Hf3Si3N8 (space group Pm) (on the lattice of Ge3Si3N8) was studied in DFT (LDA), where its orientationally averaged effective hole mass (harmonic average) equals 0.812 m_0.
GaCuPCl (space group I2_12_12_1) (-0.5% biaxial strain in the (001) plane) was studied in GLLB-SC (remark: doubtful), where its electron effective mass equals 0.23 m_0.
Within DFT (LDA), LiAgS (space group Cmcm) is found to have an isotropic aggregate V_S of 1.421 km s⁻¹ and a Debye temperature (elastic) of 184.2 K.
Within DFT (PBEsol), beta-silicon carbide is found to have a total energy with respect to the P63mc structure of 0.31 meV per atom.